H-transfer step from adsorbed CH₃O to the Mo(110) surface, CH₃O* → HCHO* + H*
functional: RPBE//rev-vdW-DF2
reaction barrier measured from the adsorbed reactant: 0.97 eV